[DFT (r2SCAN)] orthorhombic Ba2PbTiO6 [Amm2, No. 38]: K_0 = 114 GPa
[r2SCAN+rVV10] MgTe2 [Pbca]: K_0 = 42 GPa
[r2SCAN+rVV10] monoclinic MgGaSiAs3 [Cc, No. 9]: K_0 = 68 GPa
[DFT (r2SCAN)] orthorhombic Ag3Au2In [Pmmm, No. 47]: K_0 = 107 GPa
[DFT (r2SCAN)] W3B5 [P-62m]: K_0 = 345 GPa
[DFT (PBEsol)] cubic RhPdBe2 [Fm-3m, No. 225]: K_0 = 214 GPa
[DFT (r2SCAN)] orthorhombic Cs6Ni3As2P4 [Cmcm, No. 63]: K_0 = 21 GPa
[DFT (r2SCAN)] tetragonal GdCuO2 [I41/amd, No. 141]: K_0 = 109 GPa
[r2SCAN+U] denningite-type MnTe2O5: K_0 = 54 GPa
[DFT (r2SCAN)] tetragonal V11RuSi4 [I-42m, No. 121]: K_0 = 218 GPa
[DFT (r2SCAN)] rhombohedral Li2Ca8O9 [R-3m, No. 166]: K_0 = 113 GPa
[DFT (r2SCAN)] rhombohedral SrNiAl4Si2 [R-3m, No. 166]: K_0 = 77 GPa